rev-vdW-DF2 run on Sn2Ti2SSe7 (P3m1, #156), ε_[11-20] = +0.8%, uniaxial finished: average strain perpendicular to the loading direction = -0.222 %
r2SCAN run on Hg5Se4Te (I-4m2), -3% uniaxial strain along [001] finished: average strain perpendicular to the loading direction = 1.277 %
PBEsol run on CdSnP2 (P3m1, #156), ε_[11-20] = +1.5%, uniaxial finished: average strain perpendicular to the loading direction = -0.553 %
r2SCAN run on Pb3S2Se (I4/mmm), +0.5% uniaxial strain along [001] finished: average strain perpendicular to the loading direction = -0.054 %
PBE run on WMoN2 (P-3m1), +1.5% uniaxial strain along [0001] finished: average strain perpendicular to the loading direction = -0.368 %
PBEsol run on Mg2AsI (R3m, #160), ε_[11-20] = -1.5%, uniaxial finished: average strain perpendicular to the loading direction = 0.525 %
PBEsol run on Ag2ZnSnTe4 (I-42m), -3% uniaxial strain along [001] finished: average strain perpendicular to the loading direction = 1.286 %
PBE run on InGa5P5As (P3m1, #156), ε_[0001] = +2%, uniaxial finished: average strain perpendicular to the loading direction = -0.344 %
r2SCAN run on Sc2InN3 (P-3m1, #164), ε_[0001] = +2%, uniaxial finished: average strain perpendicular to the loading direction = -0.346 %
PBE run on SrRuO3 (I4/mcm), +3% uniaxial strain along [001] finished: average strain perpendicular to the loading direction = -0.875 %
PBEsol run on InGaAlN3 (P3m1, #156), ε_[0001] = -2.4%, uniaxial finished: average strain perpendicular to the loading direction = 0.574 %
PBEsol run on MoHf2C3 (P63mc), +3% uniaxial strain along [11-20] finished: average strain perpendicular to the loading direction = -1.484 %
PBEsol run on Sc2O3 (R3m, #160), ε_[1-100] = -0.5%, uniaxial finished: average strain perpendicular to the loading direction = 0.203 %
PBE run on Hf3TiW8 (R3m, #160), ε_[0001] = -1.6%, uniaxial finished: average strain perpendicular to the loading direction = 0.492 %
PBEsol run on ScAlO3 (R32, #155), ε_[0001] = -1%, uniaxial finished: average strain perpendicular to the loading direction = 0.242 %
PBEsol run on BaSrTi2O6 (P4mm, #99), ε_[110] = -0.8%, uniaxial finished: average strain perpendicular to the loading direction = 0.261 %
PBEsol run on CsPbBrCl2 perovskite (P4/mmm, #123), ε_[001] = +2.25%, uniaxial finished: average strain perpendicular to the loading direction = -0.229 %
PBEsol run on rhombohedral LaAlO3, ε_[11-20] = +0.75%, uniaxial finished: average strain perpendicular to the loading direction = -0.211 %
PBE+D3(BJ) run on MoVS2Te2 (P3m1, #156), ε_[1-100] = -0.75%, uniaxial finished: average strain perpendicular to the loading direction = 0.158 %
PBEsol run on NbRu4MoC6 (P-6m2, #187), ε_[0001] = +1.5%, uniaxial finished: average strain perpendicular to the loading direction = -0.407 %
PBE+D3(BJ) run on Ta4MoS8 (P-3m1), +2.25% uniaxial strain along [0001] finished: average strain perpendicular to the loading direction = -0.089 %
PBEsol run on CuAu-I AlInAs2, ε_[110] = -0.8%, uniaxial finished: average strain perpendicular to the loading direction = 0.285 %
PBEsol run on Ba2ZrSnO6 (P4/mmm), +1% uniaxial strain along [110] finished: average strain perpendicular to the loading direction = -0.225 %
PBEsol run on Mg2Cd4Se3Te3 (P3m1, #156), ε_[11-20] = -1.6%, uniaxial finished: average strain perpendicular to the loading direction = 0.551 %